Calculated properties

DFT-PBEsol run on MoPt2-type Pt2W, 8 GPa finished: density of states within about 0.2 eV of the Fermi level = 0.532 states/eV per atom, mean Fermi velocity = 5.878 10⁵ m/s
DFT (r2SCAN) run on Mn2TiSi (#225) (remark: doubtful) finished: density of states within about 0.2 eV of the Fermi level = 0.641 states/eV per atom, mean Fermi velocity = 2.530 10⁵ m/s, spin polarisation near the Fermi level = -99.56 %, largest spin moment on one atom = 1.359 μB
HISS run on NiZrTi2 (#123) finished: density of states within about 0.2 eV of the Fermi level = 0.664 states/eV per atom, mean Fermi velocity = 3.264 10⁵ m/s
LDA (VWN) run on GaPd2Ta (#123) finished: density of states within about 0.2 eV of the Fermi level = 0.637 states/eV per atom, mean Fermi velocity = 4.980 10⁵ m/s
SCAN run on AgTiB (#63), (100)-plane biaxial strain: +1.2% finished: density of states within about 0.2 eV of the Fermi level = 0.417 states/eV per atom
DFT-PBEsol run on LaSi2Al2 (#139) finished: density of states within about 0.2 eV of the Fermi level = 0.532 states/eV per atom, Drude plasma energy (mean over directions) = 5.661 eV, Drude plasma energy (in the basal plane) = 4.731 eV, Drude plasma energy (along c) = 7.168 eV, resistivity times mean free path, ρλ (mean over directions) = 10.52 10⁻¹⁶ Ω m², resistivity times mean free path, ρλ (in the basal plane) = 14.72 10⁻¹⁶ Ω m²
r2SCAN+D3(BJ)-ATM run on MoWTaN3 (#146) finished: density of states within about 0.2 eV of the Fermi level = 0.474 states/eV per atom
DFT (r2SCAN) run on InCuY (#194), lattice fixed to that of ScCuIn finished: density of states within about 0.2 eV of the Fermi level = 0.536 states/eV per atom, Drude plasma energy (mean over directions) = 5.509 eV, Drude plasma energy (in the basal plane) = 4.381 eV, Drude plasma energy (along c) = 7.256 eV, resistivity times mean free path, ρλ (mean over directions) = 10.61 10⁻¹⁶ Ω m², resistivity times mean free path, ρλ (in the basal plane) = 16.24 10⁻¹⁶ Ω m²
DFT-PBEsol run on PtGeSi (#189) finished: density of states within about 0.2 eV of the Fermi level = 0.342 states/eV per atom, shear modulus (Hill average) = 20.64 GPa, Young's modulus (Hill average) = 58.53 GPa, elastic constant C11 = 196.4 GPa, elastic constant C12 = 134.7 GPa, elastic constant C13 = 96.67 GPa
DFT-PBEsol run on ScMo5 (C2/m), at 3 GPa finished: density of states within about 0.2 eV of the Fermi level = 0.667 states/eV per atom
OFR2 run on rutile vanadium dioxide (#136) finished: density of states within about 0.2 eV of the Fermi level = 0.455 states/eV per atom, spin polarisation near the Fermi level = 99.63 %, largest spin moment on one atom = 1.063 μB
hybrid DFT (HSE06) run on HfNbSiN (R3m) finished: density of states within about 0.2 eV of the Fermi level = 0.198 states/eV per atom, mean Fermi velocity = 4.602 10⁵ m/s